HSE06 on r2SCAN geometries run on a-GaZnO (Ga:Zn = 5:1), O atom (bonded to 2 Ga and 1 Zn; 3.86 Å from the defect) at an O vacancy holding one H (charge -1; as H on metal; the missing O was bonded to 3 Ga; nearest metals Ga at 1.8 Å, Ga at 1.8 Å, Ga at 1.9 Å, Zn at 3.6 Å and Ga at 3.6 Å) (remark: such values missed their lab check; a learned potential made the glass; metals trap two of the electrons; the sign means little, as η is near 1) finished: ¹⁷O quadrupolar coupling constant C_Q = 5.22 MHz
DFT-r2SCAN run on a-InGaZnO₄ at a low density of 4.75 g/cm³, O atom (bonded to 2 In and 1 Ga; to 2 In and 1 Zn without the defect; 2.35 Å from the defect) at an O vacancy with one H 4.3 Å away (charge +1; as H on metal; the missing O was bonded to 2 In and 1 Ga; the metals nearest to the vacant site are Ga at 1.9 Å, In at 2.4 Å, In at 2.9 Å, Zn at 3.3 Å and Zn at 4.0 Å) (remark: such values missed their lab check; a learned potential made the glass) finished: ¹⁷O quadrupolar coupling constant C_Q = 5.79 MHz, η (EFG) = 0.40